GGA-PBEsol run on InGeSbTe₄ in I-4m2, in the unit cell of GaGeSbTe₄ finished: calculated band gap = 0.00 eV